Crystal  Case  Method  Remark  Result
Ba0.5Ca0.5Zr0.5Hf0.5O3/KTaO3 heterojunction on a (001) Ba0.5Ca0.5Zr0.5Hf0.5O3 substrate  -  a dielectric-dependent hybrid + SOC  this method failed a lab check: barrier for electrons  conduction band offset ΔEc (positive if lower in Ba0.5Ca0.5Zr0.5Hf0.5O3) -1.777 eV
CoTi on amorphous ZrO2  -  r²SCAN with HSE06 band edges  a learned potential made the glass; doubtful  hole Schottky barrier 4.044 eV
Hg0.3125Mg0.6875S0.5Te0.5/In0.25Al0.75As0.1875Sb0.8125 heterojunction on a (110) InAs substrate  -  HSE06 + SOC  -  valence band offset ΔEv (positive if lower in In0.25Al0.75As0.1875Sb0.8125) -0.976 eV; calculated band gap Eg of Hg0.3125Mg0.6875S0.5Te0.5 1.622 eV; calculated band gap Eg of In0.25Al0.75As0.1875Sb0.8125 1.282 eV
Ti5Al2C3(0001)/TiO2(112) (I41/amd) junction  -  r²SCAN+rVV10  -  shortest nearest-neighbour distance across the interface 2.04 Å; potential step due to the interface dipole -0.76 eV
crystalline HfVN2/a-ZrO2 stack  -  r²SCAN with HSE06 band edges  a learned potential made the glass; doubtful  hole Schottky barrier 4.353 eV
TiAl deposited on SiGe(001)  -  r²SCAN with HSE06 band edges  this method failed its lab check  electron Schottky barrier 0.49 eV; hole Schottky barrier 0.54 eV
HfO2(001) (Pbca) with a LaSe(100) overlayer  -  r²SCAN+rVV10 with HSE06 band edges  this method failed a lab check: a barrier's change between two metals on one substrate  electron Schottky barrier 0.67 eV; hole Schottky barrier 5.34 eV
Si/Si0.78125Ge0.1875Sn0.03125 heterojunction on a (110) Si substrate  -  HSE06 + SOC  -  conduction band offset ΔEc (positive if lower in Si) 0.004 eV; valence band offset ΔEv (positive if lower in Si0.78125Ge0.1875Sn0.03125) -0.338 eV; calculated band gap Eg of Si 1.123 eV; calculated band gap Eg of Si0.78125Ge0.1875Sn0.03125 0.789 eV
MgPdF6(01-12) with a Co2Si(001) overlayer  -  r²SCAN+rVV10 with HSE06 band edges  this method failed a lab check: a barrier's change between two metals on one substrate  electron Schottky barrier 0.89 eV; hole Schottky barrier 3.34 eV
InGaSb2(112) [zincblende (110)]/HfS3(001) heterojunction  -  r²SCAN+rVV10 with HSE06 band edges  -  valence band offset ΔEv (positive if lower in HfS3) 1.91 eV; conduction band offset ΔEc (positive if lower in HfS3) 0.08 eV
CoGa(110)/CaNb2O4(100) junction  -  r²SCAN+rVV10  this method failed a lab check: work of separation  work of interfacial separation 1.81 J m-2
film of Ir(001) on litharge-structured PbO(001)  -  r²SCAN+rVV10 with HSE06 band edges  -  electron Schottky barrier 0.84 eV
WN(10-12)/Ac(100) junction  -  r²SCAN+rVV10  -  work of interfacial separation 2.60 J m-2; shortest nearest-neighbour distance across the interface 2.77 Å; work function difference (WN minus Ac) 1.76 eV
LaH2 deposited on ZnO(0001)  -  DFT-r2SCAN  -  interfacial energy per unit area (γ_int) -4.41 J m-2
P42/mbc PdSe(001) on I-42m Cu2WS4(001)  -  r²SCAN+rVV10 with HSE06 band edges  -  valence band offset ΔEv (positive if lower in Cu2WS4) 1.02 eV; conduction band offset ΔEc (positive if lower in Cu2WS4) -0.37 eV
Sb on the shared Ge/Si sublattice at the interface of NiSi0.5Ge0.5(010) with Si0.5Ge0.5(001)  0.81×10¹⁴ per cm²  DFT-r2SCAN  the reference site may not be converged; an idealized interface; this method failed its lab check  segregation energy from bulk Si0.5Ge0.5 -0.75 eV; segregation energy from bulk NiSi0.5Ge0.5 -0.61 eV
V2GaC(0001)/Ba2BiSbO6(10-11) junction  -  r²SCAN+rVV10  this method failed a lab check: work of separation  work of interfacial separation 3.27 J m-2
GaSb(110)/ZnSnAs2(110) heterojunction  -  DFT-HSE06  not checked against measurements  valence band offset ΔEv (positive if lower in ZnSnAs2) 0.56 eV; conduction band offset ΔEc (positive if lower in ZnSnAs2) 0.55 eV
Se(10-10)/Si2N2O(010) junction  -  r²SCAN+rVV10  -  work of interfacial separation 0.67 J m-2; shortest nearest-neighbour distance across the interface 2.53 Å; potential step due to the interface dipole -1.25 eV
IrO2(101)/Na(110) junction  -  r²SCAN+rVV10  -  work of interfacial separation 2.09 J m-2; shortest nearest-neighbour distance across the interface 2.20 Å; work function difference (IrO2 minus Na) 2.47 eV
O_i at the Ge/Si(001) heterointerface  1.69×10¹⁴ per cm²  DFT-r2SCAN  a nearly equal site gives another shift  E_seg (from bulk Si) -0.06 eV; E_seg (from bulk Ge) -1.67 eV; partition energy ΔE_part (in Ge relative to in Si) 1.60 eV; impurity-induced band-offset change (Ge minus Si) 0.05 eV
R-3m CuGaO2(01-12) on Fd-3m MgAl2O4(100)  -  r²SCAN+rVV10  -  work of interfacial separation 1.36 J m-2; shortest nearest-neighbour distance across the interface 1.88 Å; potential step due to the interface dipole -0.35 eV
ferroelectric orthorhombic HfO2(210)/CaPtF6(01-12) junction  -  r²SCAN+rVV10  -  work of interfacial separation 1.07 J m-2; shortest nearest-neighbour distance across the interface 2.11 Å; potential step due to the interface dipole -0.32 eV
LaN(100)/SrTiN2(001) heterojunction  -  r²SCAN+rVV10 with HSE06 band edges  -  valence band offset ΔEv (positive if lower in SrTiN2) 0.53 eV; conduction band offset ΔEc (positive if lower in SrTiN2) -0.74 eV